formula, space group, case, method, "m_e* (G0W0, lightest direction) [m0]", maximum eigenvalue of the G0W0 electron effective mass tensor [m0], assured electron density-of-states effective mass (G0W0) [m0], G₀W₀ conduction-band complexity factor, assured G₀W₀ conduction-band complexity factor
Sr2Ti3O8, C2/m, "start: r²SCAN, carriers: electrons", G₀W₀@r²SCAN, 0.49, 2.26, 1.36, 3, 2.5
zinc-blende BeSe, F-43m, "start: r²SCAN, carriers: electrons", G₀W₀@r²SCAN, 0.35, 0.35, 0.81, 3.6, 3.6